First-principles data

Compound & System & Method & Bader charge of the Al atom [e] & Total Bader charge of the ligands [e] & Outward displacement of the Al atom [Å] & Length of the Al atom's shortest bond to the surface [Å] & Number of the Al atom's remaining bonds to the surface \\
\hline
fluorinated α-Al$_2$O$_3$(0001) with 15.3 F/nm² & top Al atom (originally bonded to 3 O and 3 F) carrying 3 OH (the surface has 3 F fewer), lateral cell area of 1.37 nm² & r2SCAN+rVV10 & 2.60 & -2.55 & 0.08 & 1.97 & 3 \\